Computed values

formula, case, theory, remark, result
α-cristobalite SiO2(101) surface with 4.9 single silanol groups per nm², "band of the Si-O stretch of OH bonded to Si (mixed with the motion of the slab's own bonds; 2 modes per cell) at the reacting site before the step O-HfBr3* + H → O-HfBr2* + HBr (earlier: HfBr4 binds at O-H and loses Br as HBr), 1.6 nm² cell", rev-vdW-DF2, such values missed their lab check in r2SCAN+rVV10, harmonic band position averaged over modes with intensities as weights 925 cm⁻¹
clean Si(100)-p(2×2) asymmetric-dimer surface after addition of 13.5 F/nm², "one impact of a neutral 25 eV Kr atom, incident along the normal, aimed at a point 0.1 Å from the highest Si atom, on a line that passes 1.30 Å from F 0.8 Å above the top and 1.50 Å from F 0.6 Å above the top, slab at 0 K, depths below the host's highest atom, negative above it", r2SCAN molecular dynamics, "one trajectory, not a mean", rise in potential energy 88 fs into the simulation 15.01 eV; rise in potential energy 130.3 fs into the simulation 13.99 eV; rise in potential energy 171.8 fs into the simulation 15.01 eV; rise in potential energy 212.2 fs into the simulation 14.93 eV; rise in potential energy 253.8 fs into the simulation 13.68 eV; rise in potential energy 295.8 fs into the simulation 13.69 eV